Calculated properties

Ga-Zn-O in the amorphous phase (Ga:Zn at. ratio 1:2), O atom (neighbours Ga at 1.85 Å (which has 4 O), Zn at 1.94 Å (4 O), Zn at 1.94 Å (4 O), Zn at 2.32 Å (3 O); 2.58 Å from the defect) at an O vacancy holding one H (charge -1; as H on metal; the missing O was bonded to 1 Ga and 2 Zn; nearest metals Zn at 1.5 Å, Ga at 1.6 Å, Zn at 1.9 Å, Ga at 3.2 Å and Zn at 3.2 Å) | LAK ΔSCF on r2SCAN geometries (remark: not checked against measurements; a learned potential made the glass; metals trap two of the electrons, and in HSE06 such forms are almost never as stable as charge +1; without the cell's charged background, about 0.2 eV higher per unit of positive charge) | core-level O 1s binding-energy shift (relative to its element's mean in the defect-free film) -0.10 eV
an O vacancy near the interface of SiO2 on the polar faces of GaN, 6.1 Å into the amorphous SiO2 from interface 1, the Ga face, (0001), of GaN against SiO2, total charge 0, reaction: Si-Si + H2 → Si-H + H-Si | r2SCAN+rVV10 (remark: one path at one site in one model; may include a change elsewhere in the stack; not checked against measurements) | forward barrier 2.01 eV | reverse barrier 3.75 eV | reaction energy (final less initial state) -1.73 eV
polar orthorhombic (Pca21) Hf0.5Zr0.5O2 with Mg on 6.25% of the cation sites and compensating vacancies on 3.12% of the O sites, Hf15Zr15Mg2O62 SQS supercell, one configuration, matched to the polar phase's (111) plane at +2% biaxial strain, own lowest-energy orientation | r2SCAN+rVV10 (remark: not checked against measurements) | shortest edge of the pseudocubic cell 5.089 Å | middle edge of the pseudocubic cell 5.124 Å | longest edge of the pseudocubic cell 5.222 Å
α-cristobalite SiO2(101) surface with 4.9 single silanol groups per nm², band of the bend of NH bonded to Hf and N (the lower in wavenumber of 2 such; one mode per cell) at the reacting site after the step O-HfCl3* + Me2NNH2 → O-HfCl2(NHNMe2)* + HCl (earlier: HfCl4 binds at O-H and loses Cl as HCl), A_cell = 1.6 nm² | rev-vdW-DF2 (remark: such values missed their lab check in r2SCAN+rVV10; the product may have lower forms; less sure, as it couples to atoms that were held) | harmonic wavenumber 345 cm-1
reaction Hf(N(CH3)2)3(NH2)* + H* → Hf(N(CH3)2)2(NH2)* + HN(CH3)2* on Hf/N-terminated HfN(100) | optB88-vdW//rev-vdW-DF2 (remark: the same calculation in rev-vdW-DF2 missed its lab check; a much lower path may exist) | activation barrier from the separately adsorbed reactants 2.51 eV
parallel heterobilayer of MgCl2 on HfS2 with AbC AbC stacking, stacking written from the bottom layer up, anion sites capitalized, lattice mismatch fully accommodated by strain | HSE06 on r2SCAN+rVV10 geometries (remark: not checked against measurements) | valence band maximum relative to the vacuum above (at Γ) -6.944 eV | share of the valence band maximum on layer 1 from the bottom 100 % | share of the valence band maximum on layer 2 from the bottom 0.00 % | conduction band minimum relative to the vacuum above (at M) -4.870 eV | share of the conduction band minimum on layer 1 from the bottom 100 % | share of the conduction band minimum on layer 2 from the bottom 0.00 %
H-terminated Ge(110) (one H per surface Ge atom), etch step (*Ge)(*GeH)Ge(OH)2 + HF(g) → (*Ge)GeF(OH)2 + *GeH2 (HF breaking the Ge-Ge chain bond; once the site has reacted with 1 H2O), 1.36 nm² slab model | transition-state theory on RPBE//r2SCAN+rVV10 (remark: r2SCAN+rVV10 missed its lab check on barriers; a higher saddle may lie on the way) | log10 of the rate of crossing the barrier in s⁻¹ (from the gas at 1 Torr, per free site, 25 °C) -21.4 | log10 of the rate of crossing the barrier in s⁻¹ (from the gas at 1 Torr, per free site, 250 °C) -11.0 | log10 of the rate of crossing the barrier in s⁻¹ (from the gas at 1 Torr, per free site, 600 °C) -5.4 | log10 of the rate constant of crossing the barrier in s⁻¹ (from the adsorbed state, 25 °C) -15.9 | log10 of the rate constant of crossing the barrier in s⁻¹ (from the adsorbed state, 250 °C) -3.7
bare Ag(111), ordered monolayer of the carboxylic acid C8H8O2 (R-COOH → RCOO* + ½ H2, R = benzyl), 3.47 molecules per nm², 1 per cell | optB88-vdW on rev-vdW-DF2 geometries (remark: not checked against measurements) | reaction energy per molecule (from the uncoated surface and the gas, negative if favourable) -0.98 eV
non-crystalline In–Ga–Zn oxide with [In]:[Ga]:[Zn] = 5:1:6, O atom (bonded to 3 In and 1 Zn at 1.98 to 2.25 Å), defect-free quenched configuration #7 | r2SCAN with semicore states (remark: such values missed their lab check; a learned potential made the glass) | quadrupole coupling C_Q of ¹⁷O 1.97 MHz
gaseous SiBr2I2, name: dibromodiiodosilane | binary-encounter-Bethe (BEB) theory on Hartree-Fock orbitals with an ωB97M-V threshold (remark: this method missed its lab check) | peak total electron-impact ionization cross section 20.1 Å²
cubic CeO2, substitutional Ca impurity at the Ce site (Ca_Ce) | HSE06 | distance from the Ca atom to its nearest neighbour, O (charge +2) 2.22 Å | displacement of the Ca atom from the lattice site (charge +2) 0.44 Å | distance from the Ca atom to its nearest neighbour, O (charge +1) 2.25 Å | displacement of the Ca atom from the lattice site (charge +1) 0.37 Å | distance from the Ca atom to its nearest neighbour, O (charge -2) 2.46 Å | displacement of the Ca atom from the lattice site (charge -2) 0.00 Å
the gas-phase protolysis MoH(NH2)Cp2 + NH3 → Mo(NH2)2Cp2 + H2 | ωB97X-D3(BJ) | activation entropy at 298 K and 1 bar (from separated reactants, singlet path) -146.0 J/(mol K) | zero-point contribution to the activation enthalpy (from separated reactants, singlet path) -7.3 kJ/mol
clean W(110) surface, C atom (bonded to 2 H, C and Ga, and to W of the surface; one of 3 alike) of intact adsorbed GaEt3, at a coverage of 0.88/nm² | PBEsol ΔSCF on r2SCAN+rVV10 geometries (remark: not checked against measurements; at best metastable, as a reacted form is lower) | core-level C 1s binding-energy shift (relative to C bonded to 2 H, C and Ga in gaseous GaEt3, after adding the adsorbate-free surface's work function) -0.90 eV
hydroxylated monoclinic HfO2(-111), with 2.3 terminal OH and 2.3 bridging OH per nm², band of the Hf-O stretch of O bonded to Hf and Mo (mixed with the skeletal bend at Mo bonded to five O; the lower in wavenumber of 2 such; 3 modes per cell) at the reacting site after the step O-MoO2Cl* + H2O → O-MoO2(OH)* + HCl (earlier: MoO2Cl2 binds at O-H and loses Cl as HCl), 1.3 nm² cell | rev-vdW-DF2 (remark: the product may have lower forms) | mean length of the stretching bonds 2.232 Å
wurtzite GaN (P63mc), Mn on Ga's site next to O on N's site, charge +1, spin 2, about Cs symmetry, nucleus: N with 1 Mn at 1.93 Å and 3 Ga at 1.97 to 1.98 Å, 1.93 Å from the atom with the most spin | r2SCAN on HSE06 geometries | quadrupole coupling eQVzz/h of ¹⁴N 0.91 MHz | net spin on the atom (in its Voronoi cell) -0.047 electrons
Ga-Zn-O in the amorphous phase (Ga:Zn at. ratio 5:1), O atom (neighbours Ga at 1.77 Å (which has 4 O), Ga at 1.78 Å (4 O); 2.84 Å from the defect) at an O vacancy (charge +2; the missing O was bonded to 3 Ga; nearest metals Ga at 2.2 Å, Ga at 2.4 Å, Ga at 2.5 Å, Ga at 2.5 Å and Ga at 2.8 Å), broadening = 1 eV, energy calibrated to expt. ZnO peak | r2SCAN with a full core hole (remark: not checked against measurements; a learned potential made the glass; includes a lasting rearrangement of the glass) | peak cross-section of the O K-edge absorption (1st of 5 peaks) 0.90 Mb | peak cross-section of the O K-edge absorption (2nd of 5 peaks) 1.02 Mb | peak cross-section of the O K-edge absorption (3rd of 5 peaks) 0.49 Mb | peak cross-section of the O K-edge absorption (4th of 5 peaks) 0.45 Mb | peak cross-section of the O K-edge absorption (5th of 5 peaks) 0.39 Mb
gas-phase dissociative electron attachment e⁻ + ScCp2(SiH3) → ScCp(SiH3)⁻ + Cp | r2SCAN-D4//ωB97X-D3(BJ) (remark: not checked against measurements; a ground state's spin is unsure) | thermochemical threshold energy at 0 K 3.51 eV
(0001)-oriented wurtzite-phase ZnO, surface-hydroxylated to 5.6 bridging OH groups/nm², surface Zn atom (bonded to 4 O; 1.3 Å below the adsorbate-free surface's top heavy atom; one of 4 alike) beside reacted GaEt3 (split into C4H10Ga (on O) and C2H5 (on Zn)), at a coverage of 0.92/nm² | HSE06 ΔSCF on r2SCAN+rVV10 geometries (remark: its lab check passed, but had no case like this; the slab has an unscreened polarization field; the slab's own field lowers the top's lines by roughly 0.2 eV against the substrate's; other products may be lower) | core-level Zn 2p3/2 binding-energy shift (relative to the substrate's own line) 0.48 eV
diamond cubic Si, substitutional Pt paired with an interstitial Na atom (Pt_Si–Na_i), charge 0, spin 1/2, about C1 symmetry, nucleus: Si with 1 Pt at 2.32 Å and 3 Si at 2.33 to 2.38 Å, 2.32 Å from the atom with the most spin | r2SCAN on HSE06 geometries (remark: the ground state is unsure; the isotropic part lacks core polarization) | isotropic ²⁹Si hyperfine coupling a -52.7 MHz | axial ²⁹Si hyperfine coupling b (A∥ = a + 2b) -11.2 MHz
[Ni(NH3)6]³⁺/[Ni(NH3)6]²⁺ redox couple in water | ωB97M-V/C-PCM//B3LYP-D4 with no outer waters and a literature proton hydration energy (remark: the same calculation in ωB97M-V/SMD missed its lab check) | standard reduction potential vs SHE 2.16 V
gaseous BH3(CO), name: carbonyltrihydridoboron | binary-encounter-Bethe (BEB) theory on Hartree-Fock orbitals with an ωB97M-V threshold (remark: this method missed its lab check) | peak total electron-impact ionization cross section 5.61 Å²
gaseous Cu(vtms), name: (vinyltrimethylsilane)copper | binary-encounter-Bethe (BEB) theory on G0W0 levels//ωB97X-D3(BJ) (remark: not checked against measurements) | electron-impact ionization rate coefficient (Maxwellian electrons, kT = 2 eV) 2.1e-15 m³/s | electron-impact ionization rate coefficient (Maxwellian electrons, kT = 3 eV) 9.5e-15 m³/s | electron-impact ionization rate coefficient (Maxwellian electrons, kT = 5 eV) 4.3e-14 m³/s | electron-impact ionization rate coefficient (Maxwellian electrons, kT = 10 eV) 1.8e-13 m³/s
isolated Al adatom on Al(111) biaxially compressed by 1.5% | r2SCAN+rVV10 (remark: this method missed its lab check on metal adatoms) | adsorption energy from the free atom (negative if bound) -2.732 eV
a bilayer of ZrSSe (S-Zr-Se from the bottom) on GaSe in AbbA BaC stacking, sites lettered from the bottom, anions in capitals, strained to a common lattice | optB86b-vdW (remark: not checked against measurements) | valence band maximum relative to the vacuum above -6.012 eV | conduction band minimum relative to the vacuum above -5.326 eV